Calculated properties

Q: What does ωB97X-D3(BJ) give for the gas-phase oxidative addition CoCp(CO) + HBr → CoHCpBr(CO) (remark: a species has a lower, rearranged form)?
A: The distance in the product between the formerly bonded Br and H atoms is 2.67 Å, the Mayer's bond order for the ruptured bromine-hydrogen bond in the reaction product is 0.02, the length of the new cobalt–bromine bond in the reaction product is 2.33 Å, the Mayer bond order (MBO) of the newly formed Co–Br bond in the product is 0.90, the length of the new cobalt–hydrogen bond in the reaction product is 1.44 Å and the Mayer bond order (MBO) of the newly formed Co–H bond in the product is 0.81.

Q: What does ωB97X-D3(BJ) give for the reactant complex of the gas-phase oxidative addition Ru(chd)(CO)2 + HBr → RuH(chd)Br(CO)2 (singlet; chd: 1,3-cyclohexadiene)?
A: The distance between the Br and H atoms whose bond is broken in the reaction is 1.43 Å, the MBO(Br–H) for the bond broken during the reaction is 0.95, the d(Ru–Br) for the bond formed by the reaction is 2.62 Å, the Mayer bond order (MBO) of the Ru–Br bond created during the reaction is 0.40, the d(Ru–H) for the bond formed by the reaction is 3.30 Å and the Mayer bond order (MBO) of the Ru–H bond created during the reaction is 0.00.

Task: estimate the ωB97X-D3(BJ) result for the gas-phase abstraction SiH(CH3)3 + Br → Si(CH3)3 + HBr.
Answer: r_Br–H (new bond in product 2) 1.42 Å, Br–H Mayer bond order in the second product (new bond) 0.99 and Hirshfeld partial charge q(Br) in the second product -0.10 e